First-principles data

Mo5NbW4 [#123] | HSE06 | formation energy -0.05 eV atom⁻¹